[dielectric-dependent r2SCAN hybrid on r2SCAN geometries] SiC (space group P63mc), As on Si's site at the Si core of the basal 90° Shockley partial, 4H polytype, Burgers vector 1/3⟨1-100⟩, line along ⟨11-20⟩, glide plane (0001), core structure: glide set, with the single-period reconstruction, one defect per 12.3 Å of line (remark: the same calculation in r2SCAN missed its lab check in Si): segregation energy to the dislocation for charge state +1, sign chosen so that positive means attraction = 0.89 eV
[HSE06 on r2SCAN geometries] Si (space group Fd-3m), substitutional Au on the Si site at the core of a vacancy-type Frank partial, Burgers vector 1/3⟨111⟩, line along ⟨110⟩, fault plane (111), core structure: 5/7 ring, with every atom fourfold, one defect per 15.4 Å of line (remark: the same calculation in r2SCAN missed its lab check): defect–dislocation binding energy at E_F = E_V + 0.17 eV, positive for attraction = 2.03 eV, defect–dislocation binding energy at E_F = E_V + 0.92 eV, positive for attraction = 2.45 eV